| formula | case | theory | remark | energy of the final state relative to the neutral passivated site alone and a hole at the valence edge of 4H-SiC [eV] |
|---|---|---|---|---|
| trivalent silicon defect bonded to three carbon atoms near the interface of SiO2 on the polar faces of 4H-SiC | 0.8 Å into the 4H-SiC from interface 1, the Si face, (0001), of 4H-SiC against SiO2, total charge +1, reaction: Si-H → bare Si + H in a nearby bond | HSE06 | one path at one site in one model; an end point may not be fully relaxed; this method missed its lab check | 2.05 |
| a C dangling bond (backed by three Si) near the interface of Al2O3 on 4H-SiC(0001) | 1.0 Å into the 4H-SiC from interface 2, the C face, (000-1), of 4H-SiC against Al2O3, total charge +1, reaction: C-H → bare C + H in a nearby bond | HISS | one path at one site in one model; the products have a lower arrangement; the same calculation in HSE06 missed its lab check | 0.47 |